Simulation summary

Crystal	Space group	System	Method	Remark	Directional harmonic mean hole mass ⟨1/mh*⟩⁻¹ [m_e]
rhombohedral Ba₂HgB₂O₆	R3̄m	at 2.5 GPa	DFT (PBE)	doubtful	1.434